{"compound": "monoclinic Sr2AgSbO6", "space_group": "#14", "method": "r²SCAN", "b-axis hole effective mass [m_e]": 1.9, "hole eff. mass (2° from bc-plane normal) [m_e]": 2.9, "valence-band hole effective mass at an angle of 2° to c [m_e]": 6.5}
{"compound": "triclinic C8H18Cl4Si2", "space_group": "#2", "method": "r2SCAN+rVV10", "hole effective mass along a direction 5° from [011] [m_e]": 1.0, "hole effective mass along a direction 4° from [1−11] [m_e]": 8.6, "hole eff. mass (22° from bc-plane normal) [m_e]": 17}
{"compound": "Ca5CdO6", "space_group": "C2/m", "method": "r²SCAN", "hole effective mass along a direction 3° from [10−1] [m_e]": 1.8, "hole effective mass along a direction 3° from [101] [m_e]": 4.4, "b-axis hole effective mass [m_e]": 4.8}
{"compound": "La2I3Cl3", "space_group": "P-6", "method": "r2SCAN+rVV10", "ab-plane hole mass [m_e]": 2.2, "c-axis hole effective mass [m_e]": 1.9}